Simulation summary

| compound | symmetry | system | functional | result |
|---|---|---|---|---|
| Ti6Ga2C | No. 123 | -2% uniaxial strain along [001] | r²SCAN | lowest optical-branch frequency at the BZ center (negative for an imaginary mode) 144.0 cm-1 |
| PbGe8Si3 | P3m1 | +1.5% shear strain between [1-100] and [11-20] | MACE-MPA-0 (machine-learned potential) | energy difference ΔE with respect to the unstrained lattice 0.600 meV atom⁻¹; shearing stress (τ) 0.535 GPa |
| CdHgZn2S4 | No. 8 | at 4 GPa | SevenNet-0 (machine-learned potential) | atomic volume 21.9 A^3/atom |
| Zr2TaNbGe2 | No. 71 | - | LDA | formation energy per atom -0.74 eV per atom |
| Pt2Ge3SeTe4 | Imm2 | - | PBEsol | lowest optical-branch frequency at the BZ center (negative for an imaginary mode) 42.69 cm-1 |
| MnTiF6 | Fm-3m | - | MGGAC | magnetic moment 0.62 μ_B/atom |
| Pt2Pd3 | No. 139 | +1.5% biaxial strain in the (110) plane, other dimensions held | r²SCAN | density of electronic states g(E) within roughly 0.2 eV on either side of the Fermi level 1.913 states/eV per atom; energy difference ΔE with respect to the unstrained lattice 9.366 meV atom⁻¹; mean in-plane stress σ_∥ (positive = tensile) 6.226 GPa |
| Zn2OS | No. 122 | -2.4% biaxial strain in the (100) plane | AM05 | theoretical E_g^dir 1.404 eV |
| Na2SrPbCl6 | No. 146 | on the lattice of Na2SrPbBr6 | MVS | theoretical E_g^dir 5.187 eV |
| GeSi4 | I-4m2 | at 0.5 GPa | GFN1-xTB (tight binding) | lowest optical-branch frequency at the BZ center (negative for an imaginary mode) 73.74 cm-1 |
| K3RbS2 | No. 115 | at 0.5 GPa | r²SCAN | lowest optical-branch frequency at the BZ center (negative for an imaginary mode) 71.30 cm-1 |
| AuBrCl | No. 11 | - | r²SCAN+D3(BJ) | density of electronic states g(E) within roughly 0.2 eV on either side of the Fermi level 0.764 states/eV per atom; arithmetic mean of the Voigt and Reuss shear moduli 4.87 GPa; Hill-averaged Young's modulus 13.44 GPa; ν (Hill average) 0.381 |
| Ti3VC2Ga2 | P3m1 | - | MS1 | density of electronic states g(E) within roughly 0.2 eV on either side of the Fermi level 0.411 states/eV per atom |
| GaAl2N3 | I-4m2 | -4.5% uniaxial strain along [001] | PET-OMat-S+D3(BJ) (machine-learned potential) | energy difference ΔE with respect to the unstrained lattice 11.62 meV atom⁻¹; axial stress under uniaxial loading (tensile positive) -6.899 GPa |
| InGaSTe | No. 6 | - | AM05 | electron band mass 0.24 mₑ |
| IrCuZn4Si2 | No. 187 | - | LDA | density of electronic states g(E) within roughly 0.2 eV on either side of the Fermi level 0.280 states/eV per atom |